Computed values

formula & case & theory & remark & result \\
\hline
OH-terminated amorphous SiO$_2$ (4.1 OH nm⁻²) & C atom (in a molecule with no bond to the surface; bonded to 2 H and 2 C; one of 2 alike) of intact adsorbed BuOH, 0.69 nm⁻² coverage & r2SCAN+rVV10 & one small patch, and a learned potential made the glass; the surface is metastable, as it has a lower form & shortest C-H bond distance 1.09 Å; maximum C–H bond length 1.10 Å; minimum C–C bond length 1.52 Å; maximum C–C bond length 1.53 Å; height relative to the topmost heavy atom of the surface before adsorption -1.0 Å \\
hydroxylated monoclinic HfO2(001), with 7.6 bridging OH per nm² & C atom (in C6H18HfN3; bonded to 3 H and N; one of 6 alike) of the adsorbed product of the step O-H* + Hf(NMe2)4 → O-Hf(NMe2)3* + HNMe2, coverage 0.95 per nm² & r2SCAN+rVV10 & the product may have lower forms & shortest C-H bond distance 1.09 Å; maximum C–H bond length 1.10 Å; bond distance R(C–N) 1.45 Å; height relative to the topmost heavy atom of the surface before adsorption 4.0 Å \\